Simulation summary

r2SCAN+rVV10 gives SnGe₄STe₄ (R3m) a formation energy per atom of -0.1 eV/atom.